Simulation summary

| Compound | Symmetry | Case | Functional | Result |
|---|---|---|---|---|
| HfCo3P2 | P6/mmm, #191 | - | PBE | density of states within about 0.2 eV of the Fermi level 0.846 states/eV per atom; spin polarisation near the Fermi level 29.87 %; largest spin moment on one atom 0.261 μB |
| ZrTa4C5 | R-3m | -3% biaxial strain in the (0001) plane | PBEsol | density of states within about 0.2 eV of the Fermi level 0.282 states/eV per atom; energy relative to the unstrained cell 41.00 meV/atom; mean in-plane stress, positive in tension -20.11 GPa |
| CuO | P42/mmc | +3% biaxial strain in the (001) plane | PBE | density of states within about 0.2 eV of the Fermi level 0.549 states/eV per atom; mean Fermi velocity 3.039 10⁵ m/s; energy relative to the unstrained cell 9.947 meV/atom; mean in-plane stress, positive in tension 5.397 GPa |
| AuIn2 | C2/m, #12 | - | PBEsol | density of states within about 0.2 eV of the Fermi level 0.410 states/eV per atom |